According to r2SCAN+D3(BJ)-ATM, a neutral Al vacancy in In2GaAlN4 (space group Amm2) (32-atom cell) (remark: doubtful: the cell, or its vacuum, may be too small for this result) has a total magnetic moment per cell of 1 μB and a largest local spin magnetic moment μ_spin of 0.334 μB.
According to PBEsol, neutral V_Pd in monoclinic Na2PdO3 (space group C2/m, monoclinic) (cell size N_atoms = 36) has a total magnetic moment per cell of 4 μB and a largest local spin magnetic moment μ_spin of 0.346 μB.
At the HSE06 level, Na substituting for Si in zinc-blende SiGe (space group F-43m) (1 in 27) (remark: doubtful) shows a total magnetic moment per cell of 1 μB.
According to r2SCAN, K_Ca in monoclinic Ca4Bi6O13 (space group Pm, monoclinic) (substitution level 1/8) has a total magnetic moment per cell of 1 μB and a largest local spin magnetic moment μ_spin of 0.229 μB.
According to r2SCAN, Cd_Ti in ilmenite MgTiO3 (doped with 25% cadmium) has a total magnetic moment per cell of 2 μB and a largest local spin magnetic moment μ_spin of 0.484 μB.
According to vdW-DF-cx, Nb_Si in orthorhombic Ba2SiO4 (space group Pnma, orthorhombic) (substitution level 1/4) has a total magnetic moment per cell of 0.999 μB and a largest local spin magnetic moment μ_spin of 0.466 μB.
According to HLE16, K_Ba in rhombohedral BaOsF6 (space group R-3m, rhombohedral) (substitution level 1/4) has a total magnetic moment per cell of 8.999 μB and a largest local spin magnetic moment μ_spin of 1.874 μB.
According to PBEsol, Na substituting for Al in MgAl2O4 (space group Cmcm) (1 in 12) has a total magnetic moment per cell of 1.972 μB and a largest local spin magnetic moment μ_spin of 0.274 μB.